{"formula": "aqueous-phase [Al(C2H6O7P2)(H2O)5]+", "case": "octahedral, singlet, ligand bound by 1 phosphoryl O, protonated at alcohol O and phosphoryl O ×2; ligand, in any protonation state: 1-hydroxyethane-1,1-diphosphonate", "xc": "B3LYP-D4/C-PCM with 12 explicit outer waters", "mean bond length from Al to the ligand's phosphoryl O [Å]": 1.847, "mean bond length from Al to water [Å]": 1.914, "number of hydrogen bonds donated to the outer waters": 10, "number of hydrogen bonds accepted from the outer waters": 6}